When an N atom (in C8H24N4Ta; bonded to 2 C and Ta; accepting an H bond from N; one of 4 alike) of the adsorbed product of the step N-H* + Ta(NMe2)5 → N-Ta(NMe2)4* + HNMe2 on β-Si₃N₄ (0001) facet functionalized with NH₂ at 6.0/nm² and NH at 6.0/nm² (surface coverage 0.67 nm⁻²) is calculated with PBEsol ΔSCF on r²SCAN+rVV10 geometries (remark: its lab check passed, but had no case like this; the product may have lower forms), the nitrogen 1s ionisation energy referred to the adsorbate-free surface's vacuum level after calibration against a single measured line is 401.80 eV and the binding energy offset of the nitrogen 1s photoemission peak from the substrate's own peak is 1.25 eV.
When an N atom (in C11H24N3Zr; bonded to 2 C and Zr; N-C 1.44 Å, N-Zr 2.08 Å) of reacted ZrCp(NMe2)3 (turned into C11H24N3Zr (with H from the slab, on O)) on amorphous SiO2 with 4.1 OH per nm² (coverage 0.69 per nm²) is calculated with PBEsol ΔSCF on r²SCAN+rVV10 geometries (remark: its lab check passed, but had no case like this; one small patch, and a learned potential made the glass; the surface is metastable, as it has a lower form; other products may be lower), the nitrogen 1s ionisation energy referred to the adsorbate-free surface's vacuum level after calibration against a single measured line is 402.50 eV.
When an N atom (bonded to 2 C and Mo; N-C 1.46 Å, N-Mo 1.96 Å) of intact adsorbed Mo(NMe2)4 on Ru(0001) surface with a 1/4 ML p(2×2) oxygen adlayer in hcp hollow sites (surface coverage 0.99 nm⁻²) is calculated with r²SCAN ΔSCF on r²SCAN+rVV10 geometries (remark: its lab check passed, but had no case like this; partly dissociated, with a bond stretched by over 18%), the N 1s XPS peak position on a Fermi-referenced binding-energy scale calibrated with one measured line is 398.14 eV.